Computed values

| formula | space group | case | functional | remark | total (electronic + ionic) dielectric constant |
|---|---|---|---|---|---|
| magnesium cyanamide | No. 194 | +6.75% shear strain between [1-100] and [0001] | r²SCAN | - | 8.2 |
| Al1 Cd1 Ga1 Se3 Te1 | No. 1 | +3% biaxial strain in the (100) plane | r²SCAN | - | 9.7 |
| Al1 As2 Ga3 P2 | No. 160 | +3% biaxial strain in the (11-20) plane, other dimensions held | r²SCAN | doubtful | 12.6 |
| Cs2LiAlCl6 | Fm-3m | at 0.5 GPa | r²SCAN | - | 17.6 |
| Be2HgZnTe4 | Pmm2 | - | N12 | doubtful | 13.0 |
| Br2 I2 In2 Pb1 | No. 12 | - | GGA-PBEsol | - | 25.7 |
| Mg2BeHgZn2TeS5 | P1 | - | r²SCAN | - | 9.6 |
| Ba1 Mg5 P4 | No. 164 | +2.25% uniaxial strain along [1-100] | r²SCAN | - | 20.1 |
| Al1 Li1 Pd1 Zr1 | No. 216 | - | GGA-PBEsol | doubtful | 29.1 |
| Cd1 K2 Te2 | No. 72 | - | GGA-PBEsol | - | 9.5 |
| Ag2 S1 Se3 Y2 | No. 8 | - | r²SCAN | - | 13.7 |
| LiZrPdGa | F-43m | - | GGA-PBEsol | doubtful | 27.2 |
| Na1 Se1 Te1 Y1 | No. 24 | -1.6% biaxial strain in the (001) plane | GGA-PBEsol | doubtful: it relaxed to a cell whose proportions differ from the given one's by over 8% | 11.5 |
| Ge1 Si1 | No. 4 | -3% uniaxial strain along [100] | r²SCAN | - | 21.6 |
| CaAl2Te2Se2 | Pnc2 | - | r²SCAN | - | 14.7 |
| Br2 Cl4 Rb2 Se1 | No. 139 | - | r²SCAN | - | 8.1 |